First-principles data

V_O–F complex near the a-Al2O3/a-SiO2 interface (in the amorphous Al2O3, 1.2 Å away from interface 1) was studied in HSE (remark: one site in one model; a nearby site is lower; a lower state of another sort isn't counted; includes a wider rearrangement of the stack; a lower structure may be missing; not checked against measurements), where its binding energy (positive if bound) relative to interstitial F 5.1 Å into the amorphous Al2O3 (Fermi level at the VBM of amorphous Al2O3) equals 1.87 eV.